Simulation summary

compound; symmetry; system; functional; average surface formation energy [J m-2]; unoccupied surface-state position below the conduction band edge [eV]; mean tensile surface stress averaged over in-plane directions [N/m]
Sr2Cu2ZnO2S2; I4/mmm; (103) slab, terminated by ZnO over Sr and, on the other side, terminated by Sr over Cu; DFT (r2SCAN); 0.75; 0.18; 1.5